Task: estimate the PBE result for ordered Cd0.4Zn0.6Se0.4Te0.6 (R3m, #160).
Answer: formation energy -0.5 eV/atom

Task: estimate the rev-vdW-DF2 result for the Fe_Mo defect (next to 6 Te) in ordered W0.25Mo0.75Se0.5Te1.5 (Pmm2, #25) (1 in 6).
Answer: net spin moment of the cell 2 μB and largest spin moment on one atom 1.840 μB

Task: estimate the PBEsol result for a (100) film of ordered NiGe0.5Si0.5 (about 9 Å thick, with Pd for the outermost Ge).
Answer: work function 4.9 eV

Q: What does r²SCAN give for the V_Th (q = 0) defect (next to 4 Ga and 8 Si) in thorium gallium silicide (ThGaSi) (I-4m2, #119) (30-atom cell, from the pure elements)?
A: The formation energy is 3.4 eV.

Task: estimate the PBEsol result for the Ta_Nb (q = 0) defect in tantalum niobium silicide (Ta2NbSi6) (C222, #21) (36-atom cell, from the pure elements).
Answer: formation energy 0.3 eV

Task: estimate the PET-OMat-S+D3(BJ) (machine-learned potential) result for a neutral Sn-on-Ge antisite in Mg2SnGeO6 (R3) (40-atom cell, from the pure elements).
Answer: formation energy 0.3 eV

Task: estimate the PBE result for the (001) surface of Sr2CuO3 (Immm) (18.8 Å film) (remark: doubtful).
Answer: density of states within about 0.2 eV of the Fermi level 0.113 states/eV per atom

Q: What does PBE give for the (010) facet of barium silver titanium selenide (BaAg2TiSe4) (I222, #23) (7.5 Å film)?
A: The calculated smallest direct gap is 1.297 eV.

Q: What does PBEsol give for SrMgSe2 (P4/mmm)?
A: The volume is 26 Å³/atom.

Task: estimate the rev-vdW-DF2 result for the V_Te (q = 0) defect (site 1 of 3) in ordered W0.5Mo0.5Se0.5Te1.5 (P3m1, #156) (24-atom cell, from the pure elements).
Answer: formation energy 2.5 eV

Task: estimate the PBE+D3(BJ) result for Sn4Nb4S11ClSe4 (P3m1, #156).
Answer: lattice constant a 7.172 Å and lattice constant c 11.66 Å

Q: What does WC give for the (11-20) facet of ordered NaTa0.5Nb0.5O3 (R-3, #148) (11.1 Å film)?
A: The electron affinity is 3.6 eV.

Q: What does PBE0@PBE give for the (110) facet of diamond (C) (16.4 Å film, hydrogen-capped)?
A: The ionization potential is 3.9 eV.

Task: estimate the PBE result for the Sb_As defect in zinc-blende GaAs (1 in 16).
Answer: substitution energy 0.5 eV

Q: What does BLYP give for the Cl_O defect (4-fold site) in ordered K0.5Na0.5TaO3 (P4/mmm, #123) (1 in 24) (remark: doubtful: it includes the strain energy of another functional's geometry)?
A: The substitution energy is 3.9 eV.

Task: estimate the LDA result for the (11-20) facet of HgMnSeTe (P3m1, #156) (4.4 Å film) (remark: not the ground state).
Answer: ionization potential 5.1 eV

Q: What does PBE give for In substituting for Ga in spinel ZnGa2O4 (Fd-3m) (1 in 8)?
A: The calculated widest gap near the Fermi level is 2.046 eV and the calculated gap between filled and empty levels is 2.046 eV.

Task: estimate the r²SCAN result for ordered Si0.5Ge0.5 (Iba2, #45).
Answer: volume 20 Å³/atom

Task: estimate the PBE+D3(BJ) result for the Sn_Sb defect in BiSbSeTe2 (R3m, #160) (under +2.4% of biaxial strain in the (0001) plane, 14.3% Sn) (remark: doubtful: the moment doesn't fit the electron count, so bands are partly filled on this k-mesh).
Answer: net spin moment of the cell 0.812 μB and largest spin moment on one atom 0.097 μB

Q: What does PBEsol give for the (110) surface of WGe2 (I4/mmm) (14.0 Å film)?
A: The density of states within about 0.2 eV of the Fermi level is 0.592 states/eV per atom.

Q: What does PBEsol give for the (100) facet of Ge5C (I-4m2, #119) (5.6 Å film, hydrogen-capped)?
A: The electron affinity is 3.8 eV.

Task: estimate the PBEsol result for the (111) facet of fluorite-type CoSi2 (Fm-3m, #225) (15.4 Å film).
Answer: mean distance to the nearest neighbour 2.289 Å, distance between the film's outermost nuclei 13.63 Å and shortest distance between two atoms 2.270 Å

Task: estimate the PBEsol result for the Mg_Si defect (site 3 of 5) in ordered Sn0.375Si0.625 (P3m1, #156) (1 in 20) (remark: doubtful: it includes the strain energy of another functional's geometry).
Answer: substitution energy 1.1 eV

Q: What does PET-OMat-S (machine-learned potential) give for the V_Zn (q = 0) defect in indium gallium zinc oxide (InGaZnO4) (R3m, #160) (28-atom cell, from the pure elements)?
A: The formation energy is 5.8 eV.

Task: estimate the SevenNet-l3i5 (machine-learned potential) result for the V_Ru (q = 0) defect in ruthenium oxide (RuO2) (P42/mnm, #136) (24-atom cell, O-rich).
Answer: formation energy 0.2 eV

Task: estimate the PBE result for Ir substituting for Pt in PtHg2GaPb2 (R-3m) (1 in 4).
Answer: substitution energy 1.1 eV

Task: estimate the r²SCAN result for zinc-blende CdTe (F-43m, #216).
Answer: calculated band gap 1.2 eV
In experiments on it, the band gap is 1.5 eV (sphalerite, at Γ).

Task: estimate the PBEsol result for In3GaN4 (P-43m).
Answer: lattice constant a 4.857 Å

Q: What does PBE give for the W_Li defect in LiNiZn2 intermetallic (Fm-3m, #225) (25% W)?
A: The density of states within about 0.4 eV of the Fermi level is 0.439 states/eV per atom.

Task: estimate the PBEsol result for barium niobium tin oxide (Ba2NbSnO6) (P4/mmm, #123) (remark: doubtful).
Answer: density of states within about 0.4 eV of the Fermi level 0.208 states/eV per atom

Q: What does r²SCAN give for the Zn_i (q = 0) defect in ordered ZnTe0.25Se0.5S0.25 (P-42m, #111) (32-atom cell)?
A: The calculated widest gap near the Fermi level is 1.353 eV and the calculated gap between filled and empty levels is 0.000 eV.

Task: estimate the PBEsol result for ordered Sn1.5Ge1.5PN3 (P-6, #174) (remark: doubtful: the cell and its end members may not have kept one structure).
Answer: energy of mixing from Sn3Ge3N8 and Sn3Ge3P8 in the P-6 structure 131.7 meV/atom